First-principles data

[DFT (PBEsol)] Cs2PuBr6 (cesium plutonium bromide) (No. 164): volume per atom = 36.1 Å3/atom
[hybrid DFT (HSE06)] AuBa4LiC2O10 (No. 121): calculated electronic band gap = 4.05 eV
[DFT-LDA] foordite (tin niobate): formation enthalpy = -2.85 eV atom⁻¹
[r²SCAN+D3(BJ)] SbOCl2Br (No. 12): calculated electronic band gap = 1.32 eV
[DFT (PBEsol)] ZrTiSi2 (zirconium titanium silicide) (No. 31): Debye temperature from elastic constants = 585.9 K
[DFT (r2SCAN)] HfSi2 (P6422), on the lattice of TaSi2: ρ(300 K) = 12.2 uOhm cm [measured: unstrained HfSi2 (Cmcm): resistivity 45 μΩ cm]
[DFT-LDA] Na3HF2 (No. 71), +0.8% strain applied along the [001] axis: E(ε) − E(0) = 0.094 meV per atom, uniaxial stress (tension positive) = 0.568 GPa
[DFT (PBEsol)] Hf-Ni-Ag compound HfNiAg (No. 107): Debye temperature from elastic constants = 292.5 K
[AM05] Au-Sn compound AuSn (No. 221): calculated electronic band gap = 0.00 eV [measured: AuSn (B8_1, P63/mmc): band gap 0 eV (a metal, no gap)]
[DFT (PBEsol)] HfTiSi (I4/mmm): volume per atom = 16.7 Å3/atom
[DFT-LDA] Ta-Ir-Au-Ni compound TaIrAuNi (No. 119): N(E) within ~0.2 eV of EF = 0.448 states/eV per atom, average Fermi velocity = 4.412 10⁵ m/s
[DFT (PBEsol)] TlInBi2S4 (thallium indium bismuth sulfide) (No. 166), superlattice, 1/1 stacking: formation enthalpy = -0.41 eV atom⁻¹